- Y2Pt4Al3Ge in P-4m2, no. 115: r2SCAN R at λ = 450 nm 46 %, R at λ = 550 nm 50 %, R at λ = 633 nm 58 %, R at λ = 650 nm 60 %
- La2Ga2Se in R-3m, no. 166: r²SCAN+rVV10 formation enthalpy -1.45 eV per atom
- Hf2MnPt9 in P4/mmm: r2SCAN abs(m_spin) on Mn (SOC) 4.20 μB
- potassium hexafluorotechnetate(IV) in P42/mnm, no. 136: r2SCAN m_e* (DOS) 35 m_0, effective density of states in the conduction band at 300 K 5.2e+21 cm⁻³, separation between the lowest conduction band and the next one of the same spin 0.00 eV, spin splitting between the conduction band edges 1.34 eV, hole eff. mass 48 m_0, hole DOS effective mass 21 m_0